Simulation summary

[transition-state theory on r2SCAN+rVV10] clean W(110), reaction MoCl5 → MoCl4* + Cl* at a full inhibitor layer of 1-hexyne (bound by BuCCH → C6H9* + ½ H2; 5.4 per nm²), cell footprint 1.48 nm², gas pressure set to 10 Pa (remark: not checked against measurements; an unconfirmed saddle; the top may be a constrained point on the way into the layer; with estimated vibrations): log10 of the backward rate constant (s⁻¹) at 400 °C = 8.2